DFT results

VRuAs (F-43m), (111) surface, ending in V over Ru, from the bulk band edges
functional: HSE06
ionization energy: 4.44 eV

K3Au3Sb2 (R-3m), missing Au atom
functional: r²SCAN+rVV10 with HSE06 band edges
unpaired electrons (charge +1): 0.00
unpaired electrons (charge 0): 1
unpaired electrons (charge -1): 0.00

KBiP2S7 (P2_1/c), (100) surface plane, KS2 termination above S
functional: r²SCAN+rVV10
outer atoms move out from slab middle (S): 0.04 Å
outer atoms move out from slab middle (K): -0.55 Å

silver aluminate (AgAlO2) (Pna2_1), (110) surface plane, Ag termination above Ag and O, from the bulk band edges
functional: r2SCAN
electron affinity: 4.28 eV

zinc-blende CdTe (F-43m), Cl on Te's site next to Na on Cd's site
functional: HSE06
net spin moment (charge 0): 0 μB

AgCuCdSiTe4 (I-4), substitutional In on the Cd site
functional: HSE06
transition level above valence band (+1/0): 1.03 eV
transition level below conduction band (+1/0): 0.14 eV
transition level above valence band (0/-1): 1.16 eV
transition level below conduction band (0/-1): 0.01 eV

zinc-blende boron arsenide, C hopping between interstitial positions, doubly negative
functional: HSE06
remark: In earlier runs, with structures that HSE06 relaxed itself, its barrier was 1.44 eV, so r2SCAN's may not suit this or the later methods; this method missed its lab check
migration barrier (at least along [0 0 1]): 1.56 eV

Zr3Al2O (P4_132), neutral missing Al atom, aluminum chemical potential at its upper limit
functional: r2SCAN
formation energy: 3.39 eV

Ca2SI2 (R-3m)
functional: r²SCAN+rVV10
layer electron affinity: 3.65 eV
layer thickness between outermost nuclei: 6.93 Å
layer strain when freed: 0.0 %
layer spacing in the crystal: 10.40 Å
shortest contact between layers: 4.25 Å

Ag2Ga2Te3Se (C2), missing Te atom, Wyckoff position 2a (0, 0.71, 0)
functional: r²SCAN+rVV10 with HSE06 band edges
remark: further charges may be stable
zero phonon line (hole capture at charge -2): 0.70 eV
relaxation energy (hole capture at charge -2): 0.11 eV
mean phonon energy (hole capture at charge -2): 17 meV
lower bound on the Huang Rhys factor (hole capture at charge -2): 6.5
classical barrier to nonradiative capture (hole capture at charge -2): 0.78 eV
emission peak if radiative (hole capture at charge -2): 0.59 eV

Rb2Hg2SnTe4 (C2/m), Sn antisite on the Hg site
functional: r²SCAN+rVV10 with HSE06 band edges
remark: further charges may be stable
emission width at 300 K (electron capture at charge +2): 0.25 eV

Co2Mn3O8 (Pmn2_1), (100) surface plane, O termination above O (out of MnO), Mn (out of MnO) and Co2MnO4
functional: r²SCAN+U
moment within spheres of topmost atoms (Mn): 3.09 μB
moment within spheres of topmost atoms (Co): 2.74 μB